With r2SCAN, we obtain for cubic NbNiCo4 (space group F-43m) (using the NbRhCo4 cell parameters) (remark: doubtful; without LO-TO splitting) a top zone-centre optical mode of 365 cm^-1. Calculations on orthorhombic Cs3RbAuBr3 (space group Amm2) with r²SCAN+D4 yield a calculated band gap of 3.68 eV. With HSE12, we obtain for tetragonal CaZrPd2 (space group P4/mmm) (remark: doubtful) a mean density of states in a window of roughly ±0.2 eV centred on EF of 0.440 states/eV per atom and an average band velocity magnitude at EF of 5.786 10⁵ m/s. Calculations on tetragonal TaPt2 (space group I4/mmm) with SCAN yield a mean density of states in a window of roughly ±0.2 eV centred on EF of 0.369 states/eV per atom and an average band velocity magnitude at EF of 5.565 10⁵ m/s. Calculations on PtZnSi4N4 (space group P42/mcm) with r2SCAN (remark: without LO-TO splitting) yield a top zone-centre optical mode of 1339 cm^-1. With rMS-RPBEl, we obtain for tetragonal Ti2NiB2 (space group P4/mbm) an average volume per atom of 10.5 Å³/atom. With PBEsol, we obtain for hexagonal La2Ni3Sn (space group P-6m2) (using the La2Ni3Ge cell parameters) a c-axis resistivity–mean free path product of 27.30 10⁻¹⁶ Ω m². With r2SCAN, we obtain for orthorhombic MgHg2Te3 (space group Imm2) (under an applied pressure of 2 GPa) (remark: without LO-TO splitting) a top zone-centre optical mode of 267 cm^-1. With PBEsol, we obtain for orthorhombic MgCuAl (space group Imma) a lowest optical-branch frequency at the BZ center (negative for an imaginary mode) of 92.20 cm^-1. With r2SCAN, we obtain for Mg2Ga2O5 (space group R3m) (remark: doubtful) a hole effective mass (harmonic mean over directions) of 2.950 m_0. With PBEsol, we obtain for Mg4Te3Se (space group Amm2) a formation enthalpy of -0.88 eV atom⁻¹. Calculations on tetragonal YScCd (space group I4mm) with r2SCAN yield a formation enthalpy of -0.20 eV atom⁻¹. With rVV10, we obtain for monoclinic ZnN6 (space group P2_1/c) (remark: without LO-TO splitting) a top zone-centre optical mode of 2179 cm^-1. With r²SCAN+D3(BJ), we obtain for monoclinic Zr2SSe2Te (space group Pm) (uniaxial strain ε = +2.4% along [001]) (remark: doubtful: the gap is so narrow that the bands may be crossed or inverted) a calculated Eg^dir of 0.276 eV. Calculations on rhombohedral MgSe (space group R3m) (uniaxial ε_[1-100] = +3%, ε⊥ = 0) with r2SCAN yield a strain energy Es of 5.454 meV per atom and a uniaxial stress σ (positive in tension) of 2.190 GPa. With HSE06, we obtain for CuNb2O6 (space group P-1) (remark: not the ground state) a total magnetic moment per atom of 0.11 μ_B/atom. With optB86b-vdW, we obtain for monoclinic Ba3Mg2As4 (space group C2/m) (under an applied pressure of 3 GPa) a calculated band gap of 0.00 eV. With SCAN, we obtain for BaPd2Au (space group R-3m) a calculated band gap of 0.00 eV. Calculations on tetragonal K2Li2SeTe (space group P4mm) with PBEsol yield an average electron effective mass of 0.26 m_0. Calculations on Hg3NBr3 (space group Pm) with PBEsol yield a transverse sound velocity vt of the polycrystalline aggregate of 0.908 km s⁻¹ and a Debye temperature from elastic constants of 102.8 K. Calculations on NbCuNi6 (space group Cmmm) (at 8 GPa) with AM05 yield a mean density of states in a window of roughly ±0.2 eV centred on EF of 1.013 states/eV per atom. Calculations on CdZn3S3Se (space group R3m) with PET-OMat-S+D3(BJ) (machine-learned potential) yield an average volume per atom of 21.6 Å³/atom. Calculations on tetragonal NbAl2Mn3 (space group P4/mmm) with HSE06 yield a total magnetic moment per atom of 1.48 μ_B/atom. With mBEEF, we obtain for cubic LuRu3B (space group Pm-3m) a mean density of states in a window of roughly ±0.2 eV centred on EF of 1.175 states/eV per atom. Calculations on monoclinic CdHgZn2Te4 (space group Cm) with GLLB-SC yield a hole effective mass (harmonic mean over directions) of 0.139 m_0. Calculations on cubic Cs2KRhCl6 (space group Fm-3m) with r2SCAN yield a formation enthalpy of -1.75 eV atom⁻¹. With r²SCAN+D3(BJ)-ATM+SOC, we obtain for monoclinic ZrTiTe4 (space group P2/m) a mean density of states in a window of roughly ±0.4 eV centred on EF of 0.409 states/eV per atom. Calculations on ScNbMoGa (space group P4mm) with r2SCAN yield a lowest optical-branch frequency at the BZ center (negative for an imaginary mode) of 119.8 cm^-1. With HSE06, we obtain for tetragonal Li2HgSiSe4 (space group I-42m) an average electron effective mass of 0.19 m_0. With MVS, we obtain for cubic LiZrRhSn (space group F-43m) (remark: doubtful) a hole effective mass (harmonic mean over directions) of 0.935 m_0. With PBEsol, we obtain for TiNb2Mn3 (space group P4/mmm) (-1% uniaxial strain along [100]) a total magnetic moment per atom of 0.04 μ_B/atom. With LDA, we obtain for tetragonal PtLi2In (space group P4/mmm) a mean density of states in a window of roughly ±0.2 eV centred on EF of 0.350 states/eV per atom and an average band velocity magnitude at EF of 8.003 10⁵ m/s.